First-principles data

crystal; symmetry; case; functional; remark; ionization potential [eV]; expt.
(11-20) trigonal MgZnTe2 surface; #156; film thickness 4.5 Å; PBE; -; 5.80; -
demicheleite-(I) (bismuth thioiodide); -; (010) surface plane, film thickness 4.2 Å; LAK; -; 6.66; BiSI (Pnma): ionisation energy 6.1 eV (approximate, BiOI contamination on sample surface)
α-quartz SiO2; P3221; (0001) surface, 9.1 Å film; HSE06@PBE; -; 9.73; SiO2 (amorphous): ionisation energy 9.4 eV
In3Ga2As5; I-4m2; (100) surface, 8.5 Å film; PBE; -; 4.85; -
(11-20) monoclinic Ga4AlAs5 surface; #8; film thickness 4.0 Å; PBEsol; -; 5.33; -
(0001) β-trisilicon tetranitride surface; -; film thickness 7.3 Å; rVV10; -; 5.90; -
trigonal platinum disulphide (PtS2); #164; ultrathin sheet, layer count 2; HSE06; -; 6.08; -
orthorhombic Mo2SSe3; #31; ultrathin sheet, layer count 2; r²SCAN+rVV10; doubtful; 5.68; -